Calculations on an O atom (bonded to 1 In, 1 Ga and 2 Zn; to 2 In, 1 Ga and 1 Zn without the defect; 3.90 Å from the defect) at an O vacancy holding two H (charge +2; as one H on metal and a hydroxyl; the missing O was bonded to 3 In; nearest metals In at 2.0 Å, In at 2.1 Å, In at 2.3 Å, Zn at 3.1 Å and In at 3.2 Å) in am-InGaZnO4 with r²SCAN (remark: such values missed their lab check; a learned potential made the glass) yield a ¹⁷O quadrupole coupling C_Q (eQV_zz/h) of -3.82 MHz and a quadrupole asymmetry parameter η of 0.54.